Sc3ZrO6 (P2_1/m, no. 11), (1 0 0) slab, terminated by Sc over O and, on the other side, terminated by O over O and Zr
functional: r2SCAN
surface energy averaged over both terminations: 1.54 J/m²
mean tensile surface stress averaged over in-plane directions: -0.8 N/m